Computed values

Within Stillinger-Weber (force field), CdHgTe2 (P3m1) (+1.2% uniaxial strain along [1-100]) is found to have a V/N of 34.0 Å³/atom.